{"compound": "gas-phase dissociative electron attachment e⁻ + SnMe(vinyl) → Sn(vinyl) + CH3⁻", "method": "ωB97M-V//ωB97X-D3(BJ)", "remark": "not checked against measurements", "thermochemical threshold at 0 K [eV]": 2.34}
{"compound": "amorphous In-Ga-Zn oxide (In:Ga:Zn = 4:2:3)", "system": "O atom (bonded to 1 Ga and 2 Zn; 3.10 Å from the defect) at an O vacancy holding one H (charge -1; as H on metal; the missing O was bonded to 2 In and 2 Zn; nearest metals Zn at 1.8 Å, Zn at 1.9 Å, In at 2.1 Å, In at 2.5 Å and Zn at 3.6 Å)", "method": "HSE06 on r2SCAN geometries", "remark": "such values missed their lab check; a learned potential made the glass; it may ionize in a larger cell; metals trap two of the electrons, and in HSE06 such forms are almost never as stable as charge +1", "¹⁷O quadrupole coupling constant (C_Q) [MHz]": 4.57}
{"compound": "gaseous Sb(NiPr2)3", "method": "PBE0-D3(BJ)", "permanent electric dipole moment [D]": 0.37, "orbital energy of the HOMO [eV]": -5.38, "theoretical HOMO-LUMO separation [eV]": 5.16, "ZPE correction to the electronic energy [kJ mol⁻¹]": 1535.6, "absolute entropy at 298 K (standard state) [J/(mol K)]": 782, "harmonic wavenumber of the strongest infrared band [cm⁻¹]": 3112}
{"compound": "amorphous In-Si-O (In:Si = 14:1)", "method": "HISS", "remark": "a learned potential made the glass; not checked against measurements; larger cells give narrower gaps", "theoretical band gap counting localised tail states as part of the bands [eV]": 3.05}
{"compound": "wurtzite AlN with Zr on 12.5% of the cation sites and compensating vacancies on 4.17% of the cation sites", "system": "stress-free, one quasi-random Al40Zr6N48 cell", "method": "HSE06", "remark": "this method missed its lab check", "theoretical VBM–CBM gap (counting any defect levels) [eV]": 3.70}
{"compound": "5-atom Au cluster on the Cu(111) surface", "system": "no chemical reaction with the support", "method": "r2SCAN+rVV10", "remark": "this method missed its lab check; a larger cell may hold a lower, longer shape", "energy of the heaped or upright form less the flat-lying form [eV]": 0.53}
{"compound": "amorphous InGaZnO₄", "system": "Zn atom (neighbours O at 1.93, 1.93, 1.96 and 2.12 Å; nearest metal Zn at 2.94 Å; 3.39 Å from the defect) at an O vacancy (charge +2; the missing O was bonded to 2 In and 1 Zn; nearest metals Zn at 2.0 Å, In at 2.1 Å, In at 2.3 Å, Zn at 2.7 Å and Zn at 3.1 Å)", "method": "HSE06 on r2SCAN geometries", "remark": "such values missed their lab check; a learned potential made the glass; the sign means little, as η is near 1", "QCC C_Q for Zn-67 [MHz]": 19.9, "quadrupolar asymmetry parameter ηQ": 0.95}
{"compound": "GaP (gallium phosphide)", "system": "O atom occupying a P lattice site (O_P), N↑ − N↓ equivalent to 0 μB at q = +1 and 1 μB at q = 0", "method": "HSE06 + one-dimensional multiphonon theory", "remark": "this level is far from its measurements; other routes probably dominate; such values missed their lab check badly, and real capture can be far faster", "hole capture cross section by direct multiphonon emission at room temperature for the defect in charge state 0 [cm²]": 1.9e-23, "hole capture cross section by direct multiphonon emission at 450 K for the defect in charge state 0 [cm²]": 2.1e-21, "Cp (300 K, direct multiphonon capture, defect charge q = 0 before capture) [cm³/s]": 2.8e-16, "activation energy of the hole capture cross section near 300 K for charge state 0 [eV]": 0.31}